| compound | space group | case | method | remark | cleavage energy [J/m2] |
|---|---|---|---|---|---|
| TaSTe | R3m | sheet, 3 layers | LDA | - | 0.28 |
| 1T-NbS2 | - | 2D sheet, 1-layer-thick film | PBE+D3(BJ) | - | 0.60 |
| skippenite (Bi2Se2Te) | R-3m | sheet, 1 layer | LDA | - | 0.29 |
| ZnPS3 | C2/m | sheet, 3 layers | PBE+D3(BJ) | - | 0.33 |
| WAsBr | P63mc | sheet, 1 layer | rev-vdW-DF2 | - | 0.55 |
| MoWO6 | Pmn21, No. 31 | 2D sheet, 1-layer-thick film | rev-vdW-DF2 | - | 0.29 |
| NiO8Cl2 | R-3, No. 148 | 2D sheet, 2 ML | rev-vdW-DF2 | - | 0.14 |
| CuSnO2 | P4mm, No. 99 | 2D sheet, 1-layer-thick film | LDA | doubtful: it includes the strain energy of another functional's geometry | 0.18 |